optB86b-vdW gives GeSe (Pmn2_1) a calculated excess of a free layer's least direct gap over its band gap of 0.16 eV, a depth of a free layer's highest filled level below the vacuum's of 5.39 eV, a step in the vacuum level across a free layer of 0.00 eV, a calculated excess of a free layer's band gap over the crystal's of 1.37 eV and a net moment of a free layer of 0 μB per nm². rev-vdW-DF2 predicts that Br2F9Nb3O2 (P-1) has a calculated excess of a free layer's least direct gap over its band gap of 0.12 eV, a depth of a free layer's highest filled level below the vacuum's of 8.20 eV, a step in the vacuum level across a free layer of 1.34 eV, a calculated excess of a free layer's band gap over the crystal's of 0.00 eV and a net moment of a free layer of 0 μB per nm². rev-vdW-DF2 gives AgNb2Br2F12 (P-1) a calculated excess of a free layer's least direct gap over its band gap of 0.02 eV, a depth of a free layer's highest filled level below the vacuum's of 8.59 eV, a step in the vacuum level across a free layer of 0.00 eV, a calculated excess of a free layer's band gap over the crystal's of -0.07 eV and a net moment of a free layer of 0 μB per nm².